Simulation summary

crystal; system; theory; remark; lowest-energy charge state throughout the 4H-SiC gap [e]
N on C's site near the interface of nitrided SiO2 on the polar faces of 4H-SiC; 6.4 Å into the 4H-SiC from interface 1, the Si face, (0001), of 4H-SiC against nitrided SiO2; DFT (r2SCAN); "one site in one model; shallow levels aren't counted"; 1